First-principles data

## Pd1 Ru3 Ti8 (P4/mmm, No. 123), Ti_{Ru}^0 (site 1 of 2), 48 atoms per supercell, pure elements as reference
r2SCAN+SOC results
remark: doubtful: it includes the strain energy of another functional's geometry
E_form: 2.37 eV

## Pb4 S4 Se1 Sn1 (C2/m, No. 12), V_{S}^0 (next to 6 Pb), 30 atoms per supercell, pure elements as reference
GGA-PBEsol results
E_form: 2.10 eV

## K2 Se4 Sr1 Th1 (P2/m, No. 10), V_{Se}^0 (next to 3 K, 1 Sr and 2 Th), 32 atoms per supercell, pure elements as reference
r²SCAN results
E_form: 5.13 eV

## Ni1 Sb2 Ti3 Zr3 (P31m, No. 157), Ni_{Sb}^0, 27 atoms per supercell, pure elements as reference
optPBE-vdW results
remark: doubtful: it includes the strain energy of another functional's geometry
E_form: 1.61 eV

## YSc2Hf3N6 (C2/m), neutral Hf vacancy (site 2 of 2), 36-atom cell, from the pure elements
MACE-MPA-0 (machine-learned potential) results
E_form: 3.26 eV

## La6 O12 U1 (R-3, No. 148), H_{i}^0, 38 atoms per supercell, pure elements as reference
MACE-MPA-0 (machine-learned potential) results
E_form: -0.04 eV

## Mo6 Ta1 W5 (Immm, No. 71), V_{Mo}^0 (next to 2 Ta and 6 W), 24 atoms per supercell, pure elements as reference
GGA-PBEsol results
E_form: 3.55 eV

## Ge1 La1 Ru1 (P4/nmm, No. 129), H_{i}^0, 24 atoms per supercell, pure elements as reference
r2SCAN+SOC results
E_form: -0.66 eV

## Mg3CdZn3O7 (Cm), neutral O interstitial, 28-atom cell, from the pure elements
HSE results
remark: doubtful: it includes the strain energy of another functional's geometry
E_form: 1.55 eV

## Mg3S2Se (Cc), neutral Mg vacancy (site 3 of 3), 48-atom cell, from the pure elements
BLYP results
remark: doubtful: it includes the strain energy of another functional's geometry
E_form: 5.73 eV

## ordered Pb3CdSe0.5Te3.5 (Pm, No. 6), O_{i}^0, 32 atoms per supercell, pure elements as reference
HSE results
remark: doubtful: it includes the strain energy of another functional's geometry
E_form: -0.40 eV

## Pt2Ni3Sn4 (P3m1), neutral Ni vacancy (next to 2 Pt and 6 Sn), 36-atom cell, from the pure elements
HSE results
remark: doubtful: it includes the strain energy of another functional's geometry
E_form: 1.07 eV